Calculated properties

[r2SCAN+rVV10] tetragonal P42/nmc phase of HfO₂ with Al (3.12% of cation sites) and Y (3.12% of cation sites), charge-balanced by vacancies on 1.56% of the O sublattice, stress-free, one quasi-random Hf30AlYO63 cell (remark: not checked against measurements; the tetragonal cell is distorted, and is tetragonal only on average): arithmetic mean of the Voigt and Reuss bulk moduli = 182 GPa, G_VRH = 63 GPa